Computed values

PBE run on MgSc6HfO12 in C2, no. 5, -1.5% equibiaxial strain in (001), other strain components zero finished: hole mass (harmonic mean over directions) = 3.040 m_e, energy relative to the unstrained cell = -9.288 meV/atom, mean in-plane stress, positive in tension = -0.006 GPa
revPBE run on NaGaF4 in I-4m2, no. 119 finished: hole mass (harmonic mean over directions) = 3.281 m_e
PBEsol run on Cs2LiInCl6 in R-3m, no. 166, -0.8% biaxial strain parallel to (0001) finished: hole mass (harmonic mean over directions) = 1.524 m_e, energy relative to the unstrained cell = 0.576 meV/atom, mean in-plane stress, positive in tension = -0.344 GPa
LDA run on CsRbSc2Se4 in C2/m, -0.5% uniaxial strain along [001] finished: hole mass (harmonic mean over directions) = 0.375 m_e
PBE+D3 run on 2H-SiC in P63mc, +1.6% biaxial strain in the (10-10) plane finished: hole mass (harmonic mean over directions) = 0.657 m_e, energy relative to the unstrained cell = 8.786 meV/atom, mean in-plane stress, positive in tension = 8.313 GPa; vs expt.: unstrained SiC (α, hexagonal, P63mc): hole mass 1 m_e
PBE run on ordered Ta0.5Nb0.5VO5 in Amm2, no. 38 finished: hole mass (harmonic mean over directions) = 1.829 m_e
LDA run on YSc2AlN4 in Cccm, no. 66 finished: hole mass (harmonic mean over directions) = 0.335 m_e
PBEsol run on rutile TiO2 in P42/mnm, +1.5% biaxial strain in the (001) plane finished: hole mass (harmonic mean over directions) = 6.830 m_e; vs expt.: unstrained TiO2 (anatase, I41/amd): hole mass 0.8 m_e
r2SCAN run on NaCuHfN2 in P-4m2, no. 115 finished: hole mass (harmonic mean over directions) = 1.505 m_e
r2SCAN run on half-Heusler ScPtSb finished: hole mass (harmonic mean over directions) = 0.215 m_e
optB88-vdW run on TiCl4 in P2/c, on the lattice of HfCl4 finished: hole mass (harmonic mean over directions) = 2.564 m_e
r2SCAN run on Hf2ZrSnO8 in P1, no. 1, +0.8% uniaxial deformation along [001] (remark: doubtful) finished: hole mass (harmonic mean over directions) = 2.742 m_e